W2MoRu (Fm-3m); vdW-DF3-opt1; volume per atom 15.2 Å³ per atom